## trigonal Sn4Ge7C (P3m1)
DFT (LDA) results
calculated band gap: 0.00 eV